First-principles data

When the elementary step MoCl4* + B* ⟶ MoCl3* + BCl* on B-precovered Mo(110) at 23.2 B per nm² (A = 1.12 nm²) is calculated with rev-vdW-DF2 (remark: this method missed its lab check on clean surfaces' barriers; an adsorbed state may be short-lived; the barrier may be too high, as the path starts above the reactants' lowest state), the activation barrier from reactants adsorbed at infinite separation is 0.97 eV. We ran r2SCAN+rVV10 on the reaction Cl* + H* → HCl(g) (recombinative desorption) at the two atoms of one dimer (Si-Cl and Si-H) on otherwise adsorbate-free Si0.25Ge0.75(001)-2×1 (surface supercell of 2.51 nm²) (remark: this method missed its lab check on barriers; a lower path may exist; no saddle was found; one random arrangement of the alloy) and found that its activation barrier is 2.88 eV. When Cl substituting for W at the coincidence interface of tetragonal WSi2(110) with Si-terminated 3C-SiC(111) (0.71 nm² of interface per solute atom, surface cell ratio 4:9, relative rotation 0.2°, residual SiC strain -1.7% / -2.5%) is calculated with GGA-PBEsol (remark: not checked against measurements; an idealized interface, with no sites tried inside the SiC; the solute relaxes over 1 Å off that site), the minimum segregation energy over all sites, relative to a substitutional site in bulk WSi2 (negative if bound) is -3.37 eV. We ran r2SCAN on HSE06 geometries on the N_Si–Zn_Si complex in diamond cubic Si (charge 0, spin 1/2, about Cs symmetry, nucleus: Si with 4 Si at 2.36 to 2.37 Å, 3.85 Å from the atom with the most spin, mean of 2 alike) and found that its atomic spin population (Voronoi partitioning) is 0.018 electrons. We ran r2SCAN+rVV10 on the band of the Si-H stretch of SiH bonded to three C (the lower in wavenumber of 2 such; 2 modes per cell) at the reacting site after the step Si-H* + HfCl4 → Si-HfCl3* + HCl on 4H-SiC(0001) surface with each topmost Si atom terminated by one H (simulation cell of 1.0 nm²) (remark: the product may have lower forms) and found that its harmonic vibrational frequency (intensity-weighted average) is 2000 1/cm, its band position with Morse anharmonic correction is 1921 1/cm and its harmonic band position after H → D exchange is 1435 1/cm. When H bound to the C vacancy in CW in P-6m2 (H adjacent to 6 W and 8 C, including the cost of creating the C vacancy, relative to gas-phase H2 and pure carbon) is calculated with RPBE on rescaled r2SCAN geometries (remark: not checked against measurements), the solution energy without ZPE correction is 2.90 eV and the ZPE-corrected solution energy (ZPE from r2SCAN) is 2.87 eV. We ran harmonic transition-state theory on rev-vdW-DF2 on the formation of SiOC(CH3)(CHC(CH3)(O))* and CH3* from Si(CH3)(OC(CH3)(CHC(CH3)(O)))* on the (111) surface of nickel (remark: this method missed its lab check on barriers) and found that its log10 kf(200 °C) in s⁻¹ is -2.3, its log10 kf(300 °C) in s⁻¹ is 0.4, its log10 kf(400 °C) in s⁻¹ is 2.3 and its log10 of the reverse rate constant in s⁻¹ at 300 °C, per site at unit coverages is 5.7. When W substituting for Ti at the 180° domain wall on (100) in tetragonal PbTiO3 (a and b constrained to SrTiO3 substrate values, total defect charge q = +2, defect at x, y, z = (0.5, 0.5, 0.5) in the non-polar parent phase cell, one per 65 Å² of wall area, no bowing or kinks during wall motion) is calculated with PBEsol on r2SCAN+rVV10 geometries (remark: not checked against measurements), the intrinsic domain-wall motion barrier (no defect) for the same wall area is 0.317 eV. When a Zn atom (bonded to 4 O; 2.72 Å from the defect) at interstitial H (charge +1; as a hydroxyl; nearest metals Zn at 2.4 Å, Zn at 2.6 Å, Zn at 2.6 Å, Zn at 2.6 Å and Zn at 2.7 Å) in amorphous In-Zn oxide (In:Zn = 1:2) is calculated with LAK on r2SCAN geometries (remark: such values missed their lab check; a learned potential made the glass; the structure isn't a minimum in HSE06), the C_Q(⁶⁷Zn) is -19.5 MHz. When ClF3 adsorbed on α-cristobalite SiO2(101) with 2.4 OSiMe3 and 2.4 OH per nm² (coverage 0.61 per nm², intact) is calculated with ωB97M-V//r2SCAN+rVV10 (remark: not checked against measurements; distant slab atoms move, so it may depend on the cell's size; one of several forms of this termination; at best metastable, as a reacted form is lower in r2SCAN+rVV10), the electronic adsorption energy ΔE_ads, exothermic negative is -0.60 eV. When the point defect Sn_Mg in tetragonal F2Mg is calculated with HSE (remark: the host's gap may be too narrow), the (0/−) defect level above the top of the valence band is 9.10 eV and the (0/−) defect level below the bottom of the conduction band is 0.37 eV. When the electron-attachment-induced fragmentation of vapor-phase HfCl2 into HfCl⁻ and neutral Cl is calculated with CCSD(T)//ωB97X-D3(BJ) (remark: not checked against measurements; spin-contaminated), the thermochemical threshold at 0 K is 4.78 eV. When the gas-phase dissociative electron attachment e⁻ + Mo(NtBu)2(NMe2)2 → Mo(NtBu)2(NMe2) + NMe2⁻ is calculated with r2SCAN-D4//ωB97X-D3(BJ) (remark: not checked against measurements), the thermochemical threshold at 0 K is 2.66 eV. When SiGe (F-43m) with Ga replacing 3.7% of the Si atoms (8.7×10²⁰ cm⁻³) (ordered alloy, periodically repeated neutral dopants, lattice constants fixed at the undoped r2SCAN values, no SOC) is calculated with LAK on r2SCAN geometries (remark: the same calculation in HSE06 missed its lab check), the theoretical doping-induced band gap change between the host-like band edges is -0.095 eV. When gaseous Mo(tBu)F5⁺ (doublet, in loosely held pieces, cation of: (tert-butyl)pentafluoromolybdenum) is calculated with ωB97X-D3(BJ), the shortest Mo–C distance is 3.997 Å and the shortest Mo–F distance is 1.785 Å. We ran PBE0-D3(BJ)//ωB97X-D3(BJ) on the gas-phase ligand exchange Cu(acac)2 + SiH3N(CH3)2 → Cu(N(CH3)2)(acac) + SiH3OC(CH3)(CHC(CH3)(O)) (acac: acetylacetonate) (remark: not checked against measurements) and found that its enthalpy of reaction at 298 K is 93.1 kJ mol⁻¹. We ran r²SCAN on a Zn atom (bonded to 5 O; 3.71 Å from the defect) at an O vacancy (charge +2; the missing O was bonded to 1 In, 1 Ga and 1 Zn; nearest metals Ga at 1.7 Å, Zn at 2.4 Å, In at 2.9 Å, Zn at 3.1 Å and In at 3.6 Å) in amorphous InGaZnO4 (cooled at 270 K/ps) (remark: such values missed their lab check; a learned potential made the glass; the structure isn't a minimum in HSE06) and found that its C_Q(⁶⁷Zn) is 7.5 MHz and its electric-field-gradient (EFG) asymmetry η is 0.84. When *AlHF → *AlH + *F over Rh(111) is calculated with RPBE//rev-vdW-DF2 (remark: a bond is so stretched that an adsorbate may be little more than its pieces), the transition-state energy relative to the adsorbed reactant is 2.45 eV. When the point defect In_Al in ordered Sc0.125Al0.875N in Cm (ordered alloy, 2a site coordinated by 4 N at an average distance of 1.91 Å, under the growth conditions most favorable for this defect, Δμ_In = 0 eV and Δμ_Al = -2.23 eV relative to the elemental phases) is calculated with r2SCAN with HSE06 band edges (remark: the host itself is unstable; the chemical potentials are unsure; not checked against measurements), the defect formation energy ΔHD,q (q = 0, EF = EV) is 1.10 eV, the defect formation energy ΔHD,q (q = -1, EF = EV) is 6.25 eV, the defect formation energy ΔHD,q (q = -2, EF = EV) is 11.51 eV, the defect formation energy ΔHD,q (q = -3, EF = EV) is 17.16 eV and the defect formation energy E^f for a mid-gap Fermi level is 1.10 eV. We ran ωB97M-V//ωB97X-D3(BJ) on gaseous Nb(SH) (name: (sulfanyl)niobium) and found that its proportion of Nb 5s character in the vertically ionised molecular orbital is 59 %, its proportion of Nb 4d character in the vertically ionised molecular orbital is 36 % and its root-mean-square (RMS) radius of the orbital from which the electron is removed in vertical ionization is 1.8 Å. We ran ωB97M-V//r2SCAN+rVV10 on ZrCl4 on anatase TiO2(101) fluorinated to 5.2 nm⁻² terminal F plus 5.2 nm⁻² bridging F (molecular adsorption, coverage 0.86 nm⁻²) (remark: not checked against measurements) and found that its electronic adsorption energy ΔE_ads, exothermic negative is -0.58 eV. When the reaction La* + F* + CH3COOH(g) → La(CH3COO)* + HF(g) at a top La atom (originally bonded to 9 F) on (0001)-oriented LaF3 surface (cell area 1.33 nm²) is calculated with ωB97M-V//r2SCAN+rVV10 (remark: not checked against measurements), the ligand uptake energy (negative = exothermic) is -0.12 eV. We ran rev-vdW-DF2//r2SCAN+rVV10 on the reaction HfCp(OMe)3 → C8H13HfO3* + H* (by C-H scission; HfCp(OMe)3 = (cyclopentadienyl)trimethoxohafnium) on clean Co(0001) (supercell area of 0.84 nm²) (remark: r2SCAN+rVV10 missed its lab check on barriers; crowded by its periodic images) and found that its barrier height measured from the adsorbed state is 0.61 eV and its transition-state energy referenced to the reactants at infinite separation is -0.91 eV. When the gas-phase dissociative electron attachment e⁻ + Hacac → CH3CCHC(O)CH3 + OH⁻ (parent molecule: acetylacetone (enol)) is calculated with r2SCAN-D4//ωB97X-D3(BJ) (remark: not checked against measurements), the thermochemical threshold at 0 K is 3.40 eV.